- gaseous Mo(C5H4tBu)2H2, from the crystalline phase in P-1 with Z_prim = 2: rev-vdW-DF2 lowest harmonic frequency 26 1/cm
- gaseous Fe(C8H7F3NOS)2(OtBu) (C8H7F3NOS has SMILES Cc1nc(C=C([O-])C(F)(F)F)sc1C), from the crystalline phase in P-1 with Z_prim = 2: rev-vdW-DF2 lowest harmonic frequency 11 1/cm
- gaseous Ru(C5Me5)(C5H7N2) (C5H7N2 has SMILES Cc1cc(C)[n-]n1), from the P212121 polymorph, 4 formula units per primitive cell: rev-vdW-DF2 lowest harmonic frequency 12 1/cm